Computed values

- WCrB$_8$ (space group C2/m), neutral boron-site vacancy (site 1 of 4), 30 atoms per supercell, pure elements as reference: PBE formation enthalpy 2.82 eV
- InGaO$_3$ (space group R-3), neutral copper in an interstitial position, 40 atoms per supercell, pure elements as reference: MACE-MPA-0+D3(BJ) (machine-learned potential) formation enthalpy 3.03 eV
- Al$_6$PAs$_3$Sb$_2$ (space group Cm), neutral arsenic-site vacancy (site 2 of 3), 36 atoms per supercell, pure elements as reference: PBE formation enthalpy 3.96 eV
- SnGeS$_4$ (space group P3m1), neutral tin-on-germanium antisite defect, 24 atoms per supercell, pure elements as reference: PBE+D3(BJ) formation enthalpy -0.60 eV
- Ga2CO (space group P3m1), neutral C vacancy, 36-atom cell, from the pure elements: PBEsol formation enthalpy -0.49 eV
- HfTiNb$_2$N$_4$ (space group Pmm2), neutral titanium-site vacancy, 32 atoms per supercell, pure elements as reference: PET-OMat-S (machine-learned potential) formation enthalpy 3.64 eV
- ScGa2AlO6 (space group Cm), neutral Li interstitial, 30-atom cell, from the pure elements: LDA (remark: doubtful: it includes the strain energy of another functional's geometry) formation enthalpy 0.01 eV
- Na2ZnTaO4 (space group P-6m2), neutral Ta vacancy, 32-atom cell, from the pure elements: PBE formation enthalpy 3.16 eV
- bixbyite yttrium(III) oxide, neutral yttrium-site vacancy (site 1 of 2), 40-atom cell, Y-rich growth conditions: SevenNet-l3i5+D3(BJ) (machine-learned potential) formation enthalpy 14.06 eV
- ScGeBi3Te7 (space group P3m1), neutral Te vacancy (site 7 of 7), 36-atom cell, from the pure elements: r²SCAN+rVV10 (remark: doubtful) formation enthalpy 3.66 eV
- MgCdZnO$_3$ (space group P3m1), neutral magnesium-site vacancy, 24 atoms per supercell, pure elements as reference: PBE formation enthalpy 7.98 eV
- In$_2$Ga$_2$AlAs$_5$ (space group R3m), neutral aluminum-on-indium antisite defect (site 1 of 2), 40 atoms per supercell, pure elements as reference: revPBE (remark: doubtful: it includes the strain energy of another functional's geometry) formation enthalpy -0.76 eV
- W$_4$SeS$_7$ (space group Cm), neutral sulfur-site vacancy (site 3 of 7), 24 atoms per supercell, pure elements as reference: r²SCAN+rVV10 (remark: doubtful: it includes the strain energy of another functional's geometry) formation enthalpy 3.60 eV
- Hf2ZrTiO8 (space group I-42m), neutral Hf vacancy, 24-atom cell, from the pure elements: MACE-MPA-0 (machine-learned potential) formation enthalpy 15.86 eV
- In$_2$Ga$_3$AlSb$_6$ (space group P1), neutral indium-on-antimony antisite defect (site 1 of 6), 24 atoms per supercell, pure elements as reference: PBE (remark: doubtful) formation enthalpy 1.14 eV
- gamma-aluminium hydride, neutral hydrogen-site vacancy (site 2 of 4), 48-atom cell, Al-rich growth conditions: PET-OMat-S (machine-learned potential) formation enthalpy 0.70 eV